First-principles data

crystal, system, theory, remark, "change from the bulk in the spacing between cation layers 1 and 2 (counted from the surface, mean of both faces) [%]", "change from the bulk in the spacing between cation layers 2 and 3 (counted from the surface, mean of both faces) [%]", "change from the bulk in the spacing between cation layers 3 and 4 (counted from the surface, mean of both faces) [%]"
"antipolar o-HfO2 (010) film (Pbca, freestanding, 6 cation layers thick)", "2 oxygen per 50 Å² of each face exchanged for 2 fluorine apiece, indices for lattice parameters 10.0, 5.2 and 5.0 Å", r2SCAN+rVV10, not checked against measurements, -1.1, 0.3, -0.2